DFT results

Calculations on Sr2AgMg in Amm2 with HSEsol (remark: without LO-TO splitting) yield a highest-frequency Γ mode without LO–TO splitting of 199 1/cm.

Calculations on AsCa$_2$MgN in P4/mmm with vdW-DF yield a volume of 20.3 A^3/atom.

Calculations on GeHfSi$_3$Ti in C2 with PET-OMat-S (machine-learned potential) yield an isotropic shear modulus μ (Hill approximation) of 88.54 GPa, an isotropic Young's modulus in the Voigt–Reuss–Hill (VRH) scheme of 215.9 GPa, a Voigt-Reuss-Hill Poisson ratio ν$_{VRH}$ of 0.219, a v$_L$ (polycrystal) of 6.045 km s⁻¹, a speed of sound (shear waves, polycrystal) of 3.625 km s⁻¹ and a Debye temperature (elastic) of 476.4 K.

Calculations on CaGeZn in Cmcm with r2SCAN+rVV10 yield a volume of 21.3 A^3/atom.